First-principles data

insertion NiCl₂(g) + SiCl₂(g) → Ni(SiCl₃)Cl(g) by ωB97M-V//ωB97X-D3(BJ) (remark: this method missed its lab check on activation energies; spin-contaminated) -> activation enthalpy at 298 K (from separated reactants, singlet path) -7.1 kJ/mol
insertion W(CH₃)₆(g) + SiF₂(g) → W(SiF₂CH₃)(CH₃)₅(g) by ωB97M-V//ωB97X-D3(BJ) (ωB97X-V for some structures) (remark: this method missed its lab check on activation energies) -> activation enthalpy at 298 K (from separated reactants, singlet path) 0.1 kJ/mol